{"formula": "N4Sc4Zr", "sg": "Cm", "xc": "DFT (r2SCAN)", "magnetic moment [μB per atom]": 0.00}
{"formula": "BiLi4Mg3", "sg": "Im-3m", "xc": "r2SCAN+rVV10", "magnetic moment [μB per atom]": 0.00}
{"formula": "InLa3Te6", "sg": "Pnnm", "xc": "DFT (r2SCAN)", "magnetic moment [μB per atom]": 0.00}
{"formula": "Si2Te", "sg": "Cmcm", "xc": "vdW-DF-cx", "magnetic moment [μB per atom]": 0.00}